compound  theory  remark  relative energy of the lower-edge step site (terrace = 0) [eV]
single Cu adatom at a B-type step on Cu(111) with 50% Ti in the edge row, at every other site  RPBE  the slab's magnetism may be an artefact; the added element's arrangement is assumed  -0.632
single Rh adatom at a B-type step on Rh(111) with 50% Sb in the edge row, at every other site  PBEsol  the adatom is metastable, as it's lower once it enters or rearranges the surface; the added element's arrangement is assumed  -0.910